Calculated properties

Q: What does HISS give for the point defect P(O) in baddeleyite-type hafnium dioxide (O site with Hf coordination number 3 and average bond distance 2.08 Å, supercell moment 0 μB for charge +1, 1 μB for charge 0) (remark: it has rearranged away from the named sites; a lower electronic state was found; one charge is never the lowest (negative U); the host also self-traps holes; such values missed their lab check)?
A: The vertical luminescence energy for valence-band hole capture, initial defect charge 0 is 1.92 eV and the vertical photoionisation energy for hole release from charge state +1 is 6.27 eV.